Calculations on GaAlSb2 (Pmc21) with PET-MAD-S 1.6+D3(BJ) (machine-learned potential) yield a Debye temperature (elastic) of 261.6 K.

Calculations on Ba2Ti3MnAs4O2 (Fmmm) with PET-OMat-S (machine-learned potential) yield a Debye temperature (elastic) of 301.5 K.

With DFT (PBEsol), we obtain for rhombohedral K2RbBiF6 (R3) a Debye temperature (elastic) of 193.8 K.

Calculations on monoclinic InAl3As2SbP (Pm) with PET-MAD-S 1.6 (machine-learned potential) yield a Debye temperature (elastic) of 318.4 K.

With DFT (PBEsol), we obtain for Ir2CoNi (I-4m2) a Debye temperature (elastic) of 459.1 K.

Calculations on Sc2SbSe (P4/mmm) with r2SCAN meta-GGA yield a Debye temperature (elastic) of 348.4 K.

Calculations on tetragonal RuNiCu (I4mm) with DFT (PBEsol) yield a Debye temperature (elastic) of 440.9 K.

Calculations on tetragonal YScAuAg (P4mm) with DFT (PBEsol) yield a Debye temperature (elastic) of 246.6 K.

With rVV10, we obtain for Ag2N2C2SO (Pm) a Debye temperature (elastic) of 128.5 K.

With BEEF-vdW, we obtain for tetragonal HfPtPdAu (I-4m2) a Debye temperature (elastic) of 269.5 K.

Calculations on trigonal GaAlAsSb (P3m1) with DFT (PBEsol) yield a Debye temperature (elastic) of 300.8 K.

With DFT (PBEsol), we obtain for Hf3Se (Cmcm) a Debye temperature (elastic) of 249.9 K.

Calculations on orthorhombic Zn3CdO4 (Pmmm) with DFT (PBEsol) yield a Debye temperature (elastic) of 436.7 K.

With DFT (PBEsol), we obtain for cubic CdPtSn (F-43m) a Debye temperature (elastic) of 185.3 K.

Calculations on CaLaZnNbO6 (P1) with r2SCAN meta-GGA yield a Debye temperature (elastic) of 455.1 K.

With HISS, we obtain for tetragonal ZrCuAl2 (P4/mmm) a Debye temperature (elastic) of 507.2 K.

Calculations on orthorhombic Cu5Al3 (Cmmm) with DFT (PBEsol) yield a Debye temperature (elastic) of 432.8 K.

Calculations on orthorhombic InGaB2P4 (Amm2) with HISS yield a Debye temperature (elastic) of 573.8 K.

With r2SCAN meta-GGA, we obtain for W3Ta (P4/mmm) a Debye temperature (elastic) of 343.1 K.

With DFT (PBEsol), we obtain for orthorhombic TiAgB (Cmcm) a Debye temperature (elastic) of 553.9 K.

Calculations on monoclinic CdAt3 (C2) with DFT (PBEsol) yield a Debye temperature (elastic) of 72.44 K.

With DFT (PBEsol), we obtain for monoclinic Ca2CN2Cl2 (C2/m) a Debye temperature (elastic) of 388.8 K.

Calculations on tetragonal Be4CdTe5 (I-4m2) with DFT (PBEsol) yield a Debye temperature (elastic) of 275.9 K.

Calculations on orthorhombic Sn2PbSi5 (Cmm2) with DFT (PBEsol) yield a Debye temperature (elastic) of 298.8 K.